bare Ru(0001), surface Ru atom (bonded to 9 Ru, and to Ru of the adsorbate; level with the adsorbate-free surface's top heavy atom; one of 3 alike) beside intact adsorbed (benzene)(1,3-cyclohexadiene)ruthenium, coverage 0.99 per nm² | r²SCAN+rVV10 (remark: partly dissociated, with a bond stretched by over 18%) | minimum Ru–Ru bond length: 2.56 Å | Ru-Ru bond length (max): 2.97 Å | distance from Ru to the bonded Ru atom of the adsorbate: 2.42 Å
reaction Pt(CH3)2(cod)(g) + 10 HCOOH(g) → Pt(s) + 20 CO(g) + 19 H2(g), cod: 1,5-cyclooctadiene | rev-vdW-DF2 (remark: this method missed its lab check, putting depositions too far uphill) | electronic reaction energy ΔE_r: 25.44 eV | reaction free energy ΔG(T = 200 °C, p_i = 1 bar for each gas): 2.21 eV | reaction free energy ΔG(T = 300 °C, p_i = 1 bar for each gas): -1.64 eV | reaction free energy ΔG(T = 400 °C, p_i = 1 bar for each gas): -5.52 eV
Al–F bond cleavage in Al(N(CH₃)₂)F* to give Al(N(CH₃)₂)* and F* on Al-terminated Ni₂Al₃(101̄1) | harmonic transition-state theory on RPBE//rev-vdW-DF2 | 200 °C forward rate constant, log10(k/s⁻¹): 3.4 | 300 °C forward rate constant, log10(k/s⁻¹): 4.9 | 400 °C forward rate constant, log10(k/s⁻¹): 6.0 | lg(k_rev/s⁻¹) at 300 °C, site-normalised, unit coverages: 6.6
(111) CaTiO₃/CaZrO₃ perovskite SL, 3 and 1 cation planes in turn, stress-free, space group P21/c | r²SCAN+rVV10 (remark: not checked against measurements) | normalised weight w_O at the valence band edge: 0.94 | Ti weight at the conduction band minimum (CBM): 0.88 | O weight at the conduction band minimum (CBM): 0.06 | Zr weight at the conduction band minimum (CBM): 0.05